Calculated properties

Task: estimate the DFT-HSE06 result for a freestanding sheet of GaGe$_2$SbS$_5$ (in the ScGe$_2$SbS$_5$ lattice) (remark: doubtful).
Answer: ionization potential 5.5 eV

Task: estimate the r²SCAN+rVV10 result for Sn4C3Ge (space group P3m1) (+0.75% uniaxial strain along [0001]).
Answer: density of states within about 0.2 eV of the Fermi level 0.240 states/eV per atom

Q: What does PET-OMat-S (machine-learned potential) give for SbNbAs2Cl2 (space group P3m1) (remark: doubtful: it includes the strain energy of another functional's geometry)?
A: The formation energy is -0.3 eV per atom.

Task: estimate the PET-OMat-S (machine-learned potential) result for MnCoTe2S2 (space group Pm) (+2.4% biaxial strain in the (001) plane).
Answer: volume 19 Å³ per atom